Simulation summary

Within DFT-r2SCAN, hexagonal ScPdSn [P-62c, #190] is found to have a work of adhesion W$_{ad}$ on Cu(111) (r2SCAN) of 2.50 J/m^2 and a r2SCAN wetting ratio with Cu(111) of 0.796. Within DFT-r2SCAN, hexagonal ScTaN$_{2}$ [P6$_{3}$/mmc, #194] (partner: Cu(111), face: (1 1 0)) is found to have a work of adhesion W$_{ad}$ on Cu(111) (r2SCAN) of 2.09 J/m^2, a r2SCAN wetting ratio with Cu(111) of 0.67 and an interface energy γ$_{int}$ with the (111) face of copper from r²SCAN of 2.54 J/m^2. tetragonal Ta$_{4}$Co$_{4}$Si$_{7}$ [I4/mmm, #139] (partner: Cu(111), face: (1 1 0)) was studied in DFT-r2SCAN, where its work of adhesion W$_{ad}$ on Cu(111) (r2SCAN) equals 3.02 J/m^2 and its r2SCAN wetting ratio with Cu(111) equals 0.963. ScIr3B [Pm-3m] was studied in DFT-r2SCAN, where its work of adhesion W$_{ad}$ on Cu(111) (r2SCAN) equals 3.08 J/m^2 and its r2SCAN wetting ratio with Cu(111) equals 0.983. orthorhombic LaTiN$_{2}$ [Pmmn, #59] was studied in DFT-r2SCAN, where its work of adhesion W$_{ad}$ on Cu(111) (r2SCAN) equals 1.72 J/m^2, its interface energy γ$_{int}$ with the (111) face of copper from r²SCAN equals 1.05 J/m^2 and its r2SCAN wetting ratio with Cu(111) equals 0.55. full-Heusler ScAu$_{2}$Al (partner: Cu(111), face: (1 1 0)) was studied in DFT-r2SCAN, where its work of adhesion W$_{ad}$ on Cu(111) (r2SCAN) equals 2.31 J/m^2, its r2SCAN wetting ratio with Cu(111) equals 0.736 and its interface energy γ$_{int}$ with the (111) face of copper from r²SCAN equals 0.46 J/m^2.